Computed values

formula	symmetry	system	method	remark	result
Cu	Fm-3m	cleavage through a sheet of In on Cu sites in the (100) plane, 3.92 In per nm² or 1 per 4 primitive cells of the plane, neutral cell, cut between atomic planes 1.79 Å apart	RPBE on rescaled r²SCAN geometries	not checked against measurements	relaxed work of separation W_sep (both surfaces combined) 1.891 J/m^2
cubic FeAl (iron monoaluminide)	Pm-3m, #221	(211) cleavage, asymmetric termination, Al outermost on one face and Fe on the other, the cut running through one atomic plane and dividing its atoms	r²SCAN	not checked against measurements; a lower, probably false magnetic state was set aside	ideal work of separation to form two surfaces relaxed with (1×1) periodicity 5.26 J/m^2
cubic Ir (iridium)	Fm-3m, #225	(111) cleavage through a layer of substitutional Al on Ir sites, Al areal density 3.91 nm⁻², i.e. 1 per 4 in-plane primitive cells, uncharged cell, interlayer spacing 2.22 Å at the cut	RPBE on rescaled r²SCAN geometries	not checked against measurements	relaxed work of separation W_sep (both surfaces combined) 4.15 J/m^2
orthorhombic PtSi (platinum silicide)	Pnma, #62	(011) cleavage, isostructural with MnP, b axis shortest and c longest, split between layers 1.03 Å apart to give two silicon-terminated surfaces	r²SCAN+rVV10 on r²SCAN geometries	not checked against measurements; in r2SCAN the structure is unstable, or nearly so, even before it's strained	ideal work of separation to form two surfaces relaxed with (1×1) periodicity 3.01 J/m^2; sum of the unrelaxed surface energies of the two cleavage faces (γ1 + γ2) 3.45 J/m^2; maximum traction under rigid separation (estimated at the r2SCAN peak-traction opening) 24.6 GPa
rhombohedral PtCoO2 (platinum cobalt oxide)	R-3m, #166	(0001) cleavage, delafossite structure, interplanar spacing 2.00 Å at the cleavage plane, asymmetric O/Pt terminations	r²SCAN	not checked against measurements; r2SCAN probably overstates the clean faces' magnetism	ideal work of separation to form two surfaces relaxed with (1×1) periodicity 4.48 J/m^2; peak tensile stress in unrelaxed cleavage 45.8 GPa; separation δ at maximum traction 0.36 angstrom
cubic Rh (rhodium)	Fm-3m, #225	(111) cleavage through a layer of substitutional La on Rh sites, La areal density 4.0 nm⁻², i.e. 1 per 4 in-plane primitive cells, uncharged cell, interlayer spacing 2.19 Å at the cut	PBEsol on rescaled r²SCAN geometries	not checked against measurements; may be of another magnetic state	relaxed work of separation W_sep (both surfaces combined) 2.92 J/m^2
hexagonal BeO (beryllium oxide)	P6_3mc, #186	(10-10) cleavage, hexagonal wurtzite, split between atomic layers originally 1.56 Å apart, Be and O in both surface layers	r²SCAN	not checked against measurements	ideal work of separation to form two surfaces relaxed with (1×1) periodicity 2.84 J/m^2; sum of the unrelaxed surface energies of the two cleavage faces (γ1 + γ2) 4.85 J/m^2; peak tensile stress in unrelaxed cleavage 40.9 GPa; separation δ at maximum traction 0.4 angstrom; rigid decohesion energy per bond crossing the cleavage plane 1.79 eV
ZrB2	P6/mmm	cleavage on the (10-10) plane, AlB2-type structure, cut between atomic planes 0.91 Å apart, with B outermost on one side and Zr on the other	r²SCAN+rVV10 on r²SCAN geometries	not checked against measurements; r2SCAN probably overstates the clean faces' magnetism	ideal work of separation to form two surfaces relaxed with (1×1) periodicity 8.46 J/m^2; sum of the unrelaxed surface energies of the two cleavage faces (γ1 + γ2) 9.57 J/m^2; maximum traction under rigid separation (estimated at the r2SCAN peak-traction opening) 55.1 GPa